Computed values

| Formula | Case | Functional | Remark | Work function of the uncoated surface [eV] |
|---|---|---|---|---|
| bare Cu(100) substrate | ordered monolayer of the carboxylic acid C13H26O2 (R-COOH → RCOO* + ½ H2, R = dodecyl), packing density 4.51 molecules/nm², 2 per supercell | optB88-vdW on rev-vdW-DF2 geometries | not checked against measurements; noisy by about 0.05 eV | 4.85 |
| bare Mo(110) substrate | ordered monolayer of the thiol C12H10S (R-SH → RS* + ½ H2, R = biphenyl-4-yl), packing density 4.77 molecules/nm², 2 per supercell | optB88-vdW on rev-vdW-DF2 geometries | not checked against measurements; noisy by about 0.05 eV | 4.85 |